Computed values

DFT-HSE06 gives Al on Si's site next to Si on N's site in beta-Si3N4 in P63/m (on the N site with 3 Si neighbours at a mean 1.73 Å, net spin 1 μB at charge +3 and 0 μB at charge +2, in a metastable form at charge +3) (remark: it has rearranged away from the named sites; one charge is never the lowest (negative U)) a generalized coordinate change ΔQ, charge states +3/+2 of 1.43 amu^½ Å and a maximum atomic displacement between charge states +3 and +2 of 0.12 angstrom.